1. orthorhombic RhMo3B3 in Cmcm: DFT (r2SCAN) ε″ (interband, 0.5 eV) 87, ε″ (interband, 0.75 eV) 64, ε″ (interband, 1 eV) 54, ε″ (interband, 1.25 eV) 45, ε″ (interband, 1.5 eV) 41, ε″ (interband, 2 eV) 30
2. tetragonal In4Hf2Y in I4/mmm: DFT (r2SCAN) ε″ (interband, 0.5 eV) 45, ε″ (interband, 0.75 eV) 46, ε″ (interband, 1 eV) 33, ε″ (interband, 1.25 eV) 24, ε″ (interband, 1.5 eV) 17, ε″ (interband, 2 eV) 16